Simulation summary

Formula  Symmetry  System  Functional  Isotropic hyperfine parameter A<sub>iso</sub> of ¹⁴N [MHz]  Nitrogen-14 anisotropic hyperfine parameter (A∥ − a)/2 [MHz]  ¹⁴N nuclear quadrupole coupling constant [MHz]  N↑ − N↓ in the atom's Voronoi cell [electrons]
wurtzite AlN  P63mc  O on N's site next to Zr on Al's site, charge -1, spin 1/2, about Cs symmetry, nucleus: N with 3 Al at 1.85 to 1.88 Å and 1 Zr at 2.12 Å, 2.12 Å from the atom with the most spin, mean of 2 alike  PBEsol on HSE06 geometries  -0.56  1.42  -0.75  0.042